Simulation summary

compound, space group, case, theory, remark, calculated band gap [eV], observed
InP, -, -, GW (G₀W₀@PBE), -, 1.21, band gap 1.3 eV (p-type)
InAlAsSb, "Pmm2, #25", -, HSE06@PBE, -, 0.74, -
TiHfO4, Pnc2, -, GW (G₀W₀@PBE), -, 4.97, "TiHfO4 (orthorhombic, Pbcn): optical gap 3.42 eV (nanostructure, nanocrystalline sputtered film, allowed indirect transition, optical transmission)"
HfGe3O8, "P-42m, #111", cell parameters taken from HfSn3O8, DFT-PBEsol, doubtful: the gap is so narrow that the bands may be crossed or inverted, 0.06, -
Bi, P63/mmc, -, r²SCAN+D3(BJ), -, 0.00, "Bi (phase not stated): band gap 0.8 eV (monolayer, planar honeycomb bonded to SiC(0001), topologically nontrivial gap)"
SnGe3Se4, "Cm, #8", -, DFT-PBE, -, 0.71, -
Cd4SiS6, "Cc, #9", sheared by +1.5% between the [010] and [001] axes, HSE06@PBE, -, 2.52, "unstrained Cd4SiS6 (monoclinic, Cc): band gap 2.75 eV"
PtPdSi2, "Pmc2_1, #26", -1% axial strain in the [001] direction, DFT-PBEsol, -, 0.00, -
TiGe3O8, "Immm, #71", cell parameters taken from TiSi3O8, DFT-PBE, -, 2.07, -
RbKMnF4, "I4mm, #107", "+3% biaxial strain in (100), no Poisson relaxation", DFT-PBE, doubtful, 1.41, -
GeF2, "Pnma, #62", -1.5% equibiaxial strain in (001), PBE0@PBE, -, 5.98, -
BaSrHfTiO6, "F-43m, #216", -, DFT-HSE06, -, 3.97, -